DFT results

Si3Sb4 (P63/m) | PBE | mean density of states in a window of roughly ±0.4 eV centred on EF: 0.332 states/eV per atom
Mo3ReS4Se4 (Pm), under biaxial strain of +2.4% in the (001) plane | PBE+D3(BJ) | mean density of states in a window of roughly ±0.4 eV centred on EF: 0.269 states/eV per atom | strain-induced change in total energy: 12.37 meV/atom | average in-plane stress (tensile positive): 4.296 GPa